We ran DFT-LDA on SrBaNBr [R-3m] and found that its formation energy is -1.80 eV per atom. We ran r2SCAN meta-GGA on Cu2NiSiO4 [P2/m] (uniaxially strained by -1.6% along [001]) and found that its magnetic moment is 0.25 μB per atom.